Within DFT-LDA, the (010) surface of Pt2GeSi [P21/m] (7.4 Å film) is found to have a density of states within about 0.2 eV of the Fermi level of 0.418 states/eV per atom. The (100) surface of RuO2 [P42/mnm] (8.9 Å film) was studied in DFT (PBEsol), where its density of states within about 0.2 eV of the Fermi level equals 0.544 states/eV per atom. CoNiRu(010) surface [Imm2] (7.1 Å thick film) was studied in DFT (PBEsol), where its density of states within about 0.2 eV of the Fermi level equals 1.769 states/eV per atom. Within DFT-LDA, Hf2TaC3(010) surface [Immm] (9.1 Å thick film) is found to have a density of states within about 0.2 eV of the Fermi level of 0.217 states/eV per atom. Within DFT (PBE), rock-salt zirconium carbide(001) surface [Fm-3m] (14.0 Å thick film) is found to have a density of states within about 0.2 eV of the Fermi level of 0.163 states/eV per atom. Within DFT (PBE), Mo2AsP(100) surface [Pmn21] (9.9 Å thick film) is found to have a density of states within about 0.2 eV of the Fermi level of 0.657 states/eV per atom. hexagonal molybdenum phosphide(11-20) surface (9.7 Å thick film) was studied in DFT (PBE), where its density of states within about 0.2 eV of the Fermi level equals 0.904 states/eV per atom. Within DFT (PBEsol), bcc molybdenum(110) surface (11.0 Å thick film) is found to have a density of states within about 0.2 eV of the Fermi level of 0.810 states/eV per atom. Within DFT (PBE), AlCu(10-10) surface [R-3m] (6.4 Å thick film) is found to have a density of states within about 0.2 eV of the Fermi level of 0.319 states/eV per atom. NbGeSb(100) surface [P4/nmm] (9.2 Å thick film) was studied in DFT (PBEsol), where its density of states within about 0.2 eV of the Fermi level equals 0.667 states/eV per atom. A thin film exposing the (10-10) face of strontium (Sr) (ca. 7 Å thick, outermost strontium exchanged for calcium) was studied in vdW-DF2 (remark: doubtful), where its density of states within about 0.2 eV of the Fermi level equals 0.783 states/eV per atom. Within r2SCAN meta-GGA, CaCd3(111) surface [Pm-3m] (5.3 Å thick film) (remark: doubtful) is found to have a density of states within about 0.2 eV of the Fermi level of 0.533 states/eV per atom. Within RPBE+D3, Li3N-type sodium nitride(11-20) surface (8.9 Å thick film) is found to have a density of states within about 0.2 eV of the Fermi level of 0.351 states/eV per atom. Within DFT (PBE), NaLaGa8(010) surface [C2/m] (6.6 Å thick film) is found to have a density of states within about 0.2 eV of the Fermi level of 0.467 states/eV per atom. An atomically thin sheet of HfZrSe2Te2 [Pm] (thickness of 3 layers) was studied in PBE+D3(BJ), where its density of states within about 0.2 eV of the Fermi level equals 0.207 states/eV per atom. Within DFT (PBE), distrontium cuprate (Sr2CuO3) [Immm] is found to have a density of states within about 0.2 eV of the Fermi level of 0.124 states/eV per atom.